Computed values

| formula | system | theory | remark | transition level above valence band of monoclinic HfO2 (+3/+1) [eV] |
|---|---|---|---|---|
| an O vacancy with added H near the interface of monoclinic HfO2(001) on amorphous SiO2 | 2.5 Å into the monoclinic HfO2 from interface 1 | r2SCAN | one site in one model; the passivant doesn't stay bonded at the defect; a nearby site is lower; a lower state of another sort isn't counted; its depth differs with its charge; the same calculation in HSE06 missed its lab check | 1.88 |